Task: estimate the r²SCAN+rVV10 result for Ca1 Pt3 Si2 (space group #191) (remark: doubtful: it includes the strain energy of another functional's geometry).
Answer: ΔHf -0.9 eV/atom

Q: What does DFT (r2SCAN) give for Na4 O5 Te1 (space group #79)?
A: The ΔHf is -1.7 eV/atom.

Task: estimate the hybrid DFT (HSE06) result for MgIn2GaSn2 (space group Ibam) (remark: doubtful: it includes the strain energy of another functional's geometry).
Answer: ΔHf 0.0 eV/atom

Task: estimate the MACE-MPA-0 (machine-learned potential) result for As1 Cd1 O1 Y1 (space group #129).
Answer: ΔHf -1.7 eV/atom

Task: estimate the PET-OMat-S (machine-learned potential) result for Bi2 Cs2 Pt1 (space group #63).
Answer: ΔHf -0.3 eV/atom

Task: estimate the r²SCAN+rVV10 result for TiMo2SiN2 (space group P4mm) (remark: doubtful: it includes the strain energy of another functional's geometry).
Answer: ΔHf -0.3 eV/atom

Task: estimate the vdW-DF-C09 result for Mg3YLu2Pd2Au (space group Amm2) (remark: doubtful: it includes the strain energy of another functional's geometry).
Answer: ΔHf -0.6 eV/atom

Q: What does PET-OMAD-S (machine-learned potential) give for Au2Ag6As (space group Immm)?
A: The ΔHf is 0.0 eV/atom.

Q: What does PET-OMat-S (machine-learned potential) give for Al1 B6 N7 (space group #146)?
A: The ΔHf is -1.2 eV/atom.

Q: What does rSCAN give for Al1 Cu1 F5 (space group #71) (remark: doubtful: it includes the strain energy of another functional's geometry)?
A: The ΔHf is -3.0 eV/atom.

Task: estimate the DFT (r2SCAN) result for B1 Fe5 Ge2 (space group #140).
Answer: ΔHf 0.0 eV/atom

Q: What does hybrid DFT (HSE06) give for Al1 La2 Lu1 O6 (space group #87)?
A: The ΔHf is -3.5 eV/atom.